Simulation summary

rhombohedral Ge9Si (space group No. 160) was studied in HSE06, where its calculated band-gap energy equals 0.9 eV.
Within B3LYP, PbSb2Te4 (space group I-4m2) is found to have a calculated band-gap energy of 0.0 eV.